Calculated properties

BaAgGaSn2 (I-4m2, no. 119); DFT (r2SCAN); mean ε2 over 800–2500 nm (interband only, no Drude term): 31
Y2IrInC (P4/mmm, no. 123); DFT (r2SCAN); mean ε2 over 800–2500 nm (interband only, no Drude term): 25
Pt3Ag (R-3m, no. 166); DFT (r2SCAN); mean ε2 over 800–2500 nm (interband only, no Drude term): 51
Ca6PdAu5 (Cmmm); DFT (r2SCAN); mean ε2 over 800–2500 nm (interband only, no Drude term): 5.1
Au4Ga (Cmmm); DFT (r2SCAN); mean ε2 over 800–2500 nm (interband only, no Drude term): 40
Hf4SnC3 (P63/mmc, no. 194); DFT (r2SCAN); mean ε2 over 800–2500 nm (interband only, no Drude term): 24
Ti5Ga2Si2 (Cmce, no. 64); DFT (r2SCAN); mean ε2 over 800–2500 nm (interband only, no Drude term): 33
ZrZnGe (I4/mmm, no. 139); DFT (r2SCAN); mean ε2 over 800–2500 nm (interband only, no Drude term): 24